Computed values

According to vdW-DF-C09, the (100) surface of KAu3Sn3 in Pmmn (4.7 Å film) (remark: doubtful: it includes the strain energy of another functional's geometry) has an E_surf of 0.76 J/m2.
According to DFT (PBEsol), neutral Zr on the Ti site (site 2 of 2) in MoZr2Ti2C5 in No. 160 (40-atom host supercell, chemical potentials taken from the elemental phases) has a formation energy E_f of 0.12 eV.
At the DFT (PBEsol) level, Ag2SiAs2 in No. 122 shows a cell volume per atom of 20.0 Å^3/atom.
According to MACE-MPA-0 (machine-learned potential), Fe3AlGe in R-3m has an elastic modulus C44 of 46.56 GPa, an isotropic Poisson ratio (VRH) of 0.283, a speed of sound (longitudinal, polycrystalline) of 5.310 km s⁻¹, a polycrystalline transverse sound velocity of 2.922 km s⁻¹ and a θ_D from elastic constants of 408.9 K.
At the DFT (PBEsol) level, double perovskite NbGdSr2O6 shows a VRH shear modulus G of 70.50 GPa, a Hill-averaged Young's modulus of 181.5 GPa, a largest local magnetic moment (spin contribution) of 6.831 μB and an isotropic Poisson ratio (VRH) of 0.287.
According to DFT (r2SCAN), ZnIr3(100) in No. 139 (t_film = 5.7 Å) has an E_surf of 2.68 J/m2.
According to DFT (PBEsol), AlAg2(100) in No. 15 (t_film = 7.1 Å) has a near-Fermi-level density of states (DOS, window half-width ≈ 0.2 eV) of 0.286 states/eV per atom.
According to DFT (r2SCAN), a substitutional Cu impurity at the Ni site in InNi3 in No. 194 (1 out of 18) (remark: doubtful) has a net spin magnetisation per cell of 3.612 μB.
According to PET-OMAD-S (machine-learned potential), Cu4Si2TeSe5 in P1 has a cell volume per atom of 21.1 Å^3/atom.
At the GW (G0W0@r2SCAN) level, a neutral vacant O site (next to 1 Si) in Cd4GeSiO8 in No. 10 (simulation box of 28 atoms) shows a calculated electronic gap between occupied and empty levels of 0.755 eV.
According to optB88-vdW, Al2GaCr in No. 139 has a near-Fermi-level density of states (DOS, window half-width ≈ 0.4 eV) of 0.381 states/eV per atom and a largest local magnetic moment (spin contribution) of 1.761 μB.
At the DFT (r2SCAN) level, a neutral Pt vacancy (site 3 of 4) in V2Pt9Au in P4/mmm (24-atom cell) shows a near-Fermi-level density of states (DOS, window half-width ≈ 0.4 eV) of 0.826 states/eV per atom, a spin polarization ratio near the Fermi energy of 11.87 % and a largest local magnetic moment (spin contribution) of 1.435 μB.
At the r2SCAN+D3(BJ) level, a neutral Sb-on-Ga antisite (site 5 of 5) in Ga5Al2As4Sb3 in P1 (42-atom cell, from the pure elements) (remark: doubtful: it includes the strain energy of another functional's geometry) shows a formation energy E_f of 2.10 eV.
According to DFT (PBEsol), CdCa2As2(100) in No. 36 (t_film = 8.6 Å) has an electron affinity (EA) of 3.48 eV.
According to PBEsol+D3(BJ), β-GaAgO2(010) (t_film = 14.2 Å) has an electron affinity (EA) of 5.52 eV.
At the vdW-DF2 level, BiCuBaAs in No. 129 (remark: doubtful: it includes the strain energy of another functional's geometry) shows an E_f of -0.43 eV atom⁻¹.